Calculated properties

Calculations on LiS2Y (R3m, #160) with rSCAN (remark: doubtful: it includes the strain energy of another functional's geometry) yield a formation energy of -2.07 eV/atom.
With vdW-DF, we obtain for Pt2CuAs (Fm-3m) (remark: doubtful: it includes the strain energy of another functional's geometry) a formation energy of 0.06 eV/atom.
Calculations on Ga4AlN4Sb (Imm2) with WC (remark: doubtful: it includes the strain energy of another functional's geometry) yield a formation energy of -0.28 eV/atom.
With PBEsol, we obtain for Al2AsGa3N4 (Cm, #8) a formation energy of -0.68 eV/atom.